Computed values

Task: estimate the DFT (PBE) result for WTeMoO9 in P3m1, No. 156 (+4.5% [0001]/[1-100] shear strain) (remark: doubtful).
Answer: mh* (harmonic average over directions) 1.709 m_e

Q: What does DFT (PBE) give for PbGeSSe in Pmn2_1, No. 31 (+3% [001]/[100] shear strain)?
A: The mh* (harmonic average over directions) is 0.492 m_e.

Q: What does r2SCAN meta-GGA give for Sr2AlNbO6 (strontium aluminum niobium oxide) in P4/mmm, No. 123 (remark: doubtful)?
A: The mh* (harmonic average over directions) is 1.378 m_e.

Task: estimate the GLLB-SC result for a sheet of WCu2S2Se2 (both in-plane lattice constants changed by -1.6%).
Answer: mh* (harmonic average over directions) 0.495 m_e